## clean m-ZrO2(-111), surface Zr atom (bonded to 6 O, and to I of the adsorbate; 1.4 Å below the adsorbate-free surface's top heavy atom; one of 4 alike) beside reacted TiI4 (split into I3Ti (on O and Zr) and I (on Zr)), coverage = 0.75/nm2
HSE06 ΔSCF on r2SCAN+rVV10 geometries results
remark: its lab check passed, but had no case like this; its calibration, in a metal, may not carry over; other products may be lower; less sure for a transition metal in a compound
binding energy Eb of the zirconium 3d5/2 level with respect to the vacuum level of the surface without adsorbates (calibrated to one measured line): 186.82 eV